Simulation summary

Hf2ZrN4 (Cmcm), neutral Hf-on-Zr antisite defect (Hf_Zr), 42-atom cell, from the pure elements by r2SCAN meta-GGA => E_form 0.03 eV
InAl2NP2 (Imm2), neutral Al-site vacancy (V_Al), 30-atom cell, from the pure elements by DFT (PBEsol) => E_form 5.55 eV
Sc6Te2Se (C2/m), neutral Se self-interstitial (Se_i), 27-atom cell, from the pure elements by rev-vdW-DF2 (remark: doubtful: it includes the strain energy of another functional's geometry) => E_form -1.28 eV
Hf3Ti2Se9Te (P3m1), neutral Te-on-Ti antisite defect (Te_Ti) (next to 6 Se), 45-atom cell, from the pure elements by mBEEF (remark: doubtful: it includes the strain energy of another functional's geometry) => E_form 3.66 eV
MgScNi4 (F-43m), neutral Sc-on-Mg antisite, 24-atom cell, from the pure elements by SevenNet-0 (machine-learned potential) => E_form -0.76 eV
Zr2TiS6 (P-3m1), neutral Zr vacancy, 36-atom cell, from the pure elements by r2SCAN meta-GGA (remark: doubtful: it includes the strain energy of another functional's geometry) => E_form 9.95 eV
Ba2ZrRuO6 (Fm-3m), neutral O vacancy, 30-atom cell, from the pure elements by r2SCAN meta-GGA => E_form 4.67 eV
Mg3Y3AuAgCu (P3), neutral Ag self-interstitial (Ag_i), 27-atom cell, from the pure elements by r2SCAN meta-GGA => E_form 1.32 eV
IrCoNiAl3 (Amm2), neutral Co vacancy, 24-atom cell, from the pure elements by r2SCAN+rVV10 (remark: doubtful: it includes the strain energy of another functional's geometry) => E_form 1.08 eV
Mg3ZnO4 (P-43m), neutral Zn-on-Mg antisite, 32-atom cell, from the pure elements by SOGGA11 => E_form 2.37 eV
Ba2ZnAl7 (P-4m2), neutral Al-site vacancy (V_Al) (site 1 of 5), 40-atom cell, from the pure elements by optPBE-vdW (remark: doubtful: it includes the strain energy of another functional's geometry) => E_form 1.42 eV
Mg2Rh5NiB2 (P4/mbm), neutral H interstitial, 40-atom cell, from the pure elements by HSE06 hybrid DFT (remark: doubtful: it includes the strain energy of another functional's geometry) => E_form -0.18 eV
CoPt6Sn (P4/mmm), neutral Pt vacancy (next to 2 Co, 8 Pt and 2 Sn), 32-atom cell, from the pure elements by r2SCAN+rVV10 (remark: doubtful: it includes the strain energy of another functional's geometry) => E_form 1.21 eV
Pb3Zn2S2Te3 (Cm), neutral Te vacancy (site 2 of 3), 30-atom cell, from the pure elements by r2SCAN meta-GGA => E_form 1.60 eV
Ag2In2GeO6 (C2/m), neutral O-site vacancy (V_O) (4-fold site), 33-atom cell, from the pure elements by r2SCAN+D3(BJ) => E_form 3.71 eV
CaYCu2Ge2 (P-3m1), neutral Cu-on-Ge antisite defect (Cu_Ge), 24-atom cell, from the pure elements by mBEEF (remark: doubtful: it includes the strain energy of another functional's geometry) => E_form 1.38 eV
GeSi3 (P3m1), neutral Si-site vacancy (V_Si) (site 3 of 6), 32-atom cell, Ge-rich by PET-OMAD-S (machine-learned potential) => E_form 3.29 eV
Zr2Sn (I4/mcm), neutral Zr-site vacancy (V_Zr), 24-atom cell, Zr-rich by DFT-LDA (remark: doubtful: it includes the strain energy of another functional's geometry) => E_form 3.56 eV
Ru4FeAl5 (P4/mmm), neutral Al-on-Ru antisite defect (Al_Ru) (8-fold site), 40-atom cell, from the pure elements by SevenNet-0 (machine-learned potential) => E_form -0.11 eV
Pt2NiCuAl2 (R3m), neutral Al-site vacancy (V_Al) (site 1 of 2), 24-atom cell, from the pure elements by r2SCAN meta-GGA => E_form 2.92 eV
MgCd5STe5 (P3m1), neutral Cd-on-Te antisite (site 1 of 5), 36-atom cell, from the pure elements by HSE06 hybrid DFT (remark: doubtful: it includes the strain energy of another functional's geometry) => E_form 3.66 eV
H6Cu3NiO6Cl2 (R-3m), neutral Ar interstitial (Ar_i), 36-atom cell, from the pure elements by r2SCAN meta-GGA (remark: doubtful) => E_form 3.14 eV
CoPtNi3Al3 (Pm), neutral Ni-site vacancy (V_Ni) (site 1 of 3), 24-atom cell, from the pure elements by r2SCAN meta-GGA => E_form 0.94 eV
NaFeAlH6 (P312), neutral Al-on-Fe antisite defect (Al_Fe), 72-atom cell, from the pure elements by r2SCAN meta-GGA => E_form 1.11 eV